Calculations on CaNi₂Ga [#194] with r²SCAN yield a D_calc of 5.313 g/cm^3, a ⟨d_NN⟩ of 2.484 angstrom, a cell parameter a of 4.095 angstrom and an average Ca-site bond length (14 nearest neighbors) of 3.213 angstrom. Calculations on Li₃BiSe₄ [#139] with r²SCAN yield a D_calc of 5.245 g/cm^3, a ⟨d_NN⟩ of 2.739 angstrom, a cell parameter a of 5.604 angstrom, a c-axis length of 11.00 angstrom and an average Se-site bond length (6 nearest neighbors) of 2.785 angstrom. Calculations on HfFe5 [F-43m] (+2% biaxial strain in the (001) plane) with GGA-PBEsol yield a D_calc of 9.953 g/cm^3, a ⟨d_NN⟩ of 2.480 angstrom, a shortest Hf nearest-neighbour distance of 2.751 angstrom, a maximum first-shell Hf–neighbour separation r_max of 2.917 angstrom and an out-of-plane strain ε_⊥ for the (001) orientation of -1.860 %. With r²SCAN, we obtain for In₈AsPS₄ [#38] a D_calc of 5.337 g/cm^3, a ⟨d_NN⟩ of 2.705 angstrom, a cell parameter a of 12.27 angstrom, a lattice parameter b of 4.187 angstrom, a c-axis length of 13.96 angstrom and an average distance from the In site to its first coordination shell of 2.923 angstrom.